Computed values

MgCu2SiS4 in I-42m
functional: HSE06 hybrid DFT
formation energy: -0.9 eV/atom